Computed values

* bare tetragonal SrTiO3(001), TiO2-ended, ordered monolayer of the amine C12H27N (R-NH2 → RNH2*, R = dodecyl), 3.3 molecules per nm², 1 per cell: rev-vdW-DF2 (remark: this kind of calculation missed its lab check; such tilts were far too large) tilt of the tails from the surface normal 55 degrees
* clean Au(111), ordered monolayer of the alkyne C12H5F17 (R-C≡CH → RCC* + ½ H2, R = 1H,1H,2H,2H-perfluorodecyl), 3.43 molecules per nm², 1 per cell: rev-vdW-DF2 (remark: this kind of calculation missed its lab check; such tilts were far too large; without the herringbone reconstruction) tilt of the tails from the surface normal 37 degrees
* bare Rh(111), ordered monolayer of the phosphonic acid C4H11O3P (R-PO(OH)2 → RPO3* + H2, R = butyl), 3.22 molecules per nm², 1 per cell: rev-vdW-DF2 (remark: this kind of calculation missed its lab check; such tilts were far too large) tilt of the tails from the surface normal 76 degrees
* bare β-Mo2N(001), ordered monolayer of the carboxylic acid C5H10O2 (R-COOH → RCOO* + ½ H2, R = butyl), 5.54 molecules per nm², 1 per cell: rev-vdW-DF2 (remark: this kind of calculation missed its lab check; r2SCAN+rVV10's magnetism here may be an artefact; such tilts were far too large) tilt of the tails from the surface normal 28 degrees
* bare m-ZrO2(001) surface, ordered monolayer of the amine C8H19N (R-NH2 → RNH2*, R = octyl), 3.73 molecules per nm², 1 per cell: rev-vdW-DF2 (remark: this kind of calculation missed its lab check; such tilts were far too large) tilt of the tails from the surface normal 50 degrees
* clean W(110), ordered monolayer of the phosphonic acid C7H9O3P (R-PO(OH)2 → RPO3H* + ½ H2, R = benzyl), 3.54 molecules per nm², 1 per cell: rev-vdW-DF2 (remark: this kind of calculation missed its lab check; such tilts were far too large) tilt of the tails from the surface normal 65 degrees